DFT results

At the SG4 level, LaSc3O6 (space group R3) (remark: doubtful) shows a conduction-band effective mass of 3.45 m0. At the PBEsol level, barium orthogermanate (space group I4/mmm, #139) (+2% [001] uniaxial strain) (remark: without LO-TO splitting) shows a top zone-centre optical mode of 501 cm⁻¹.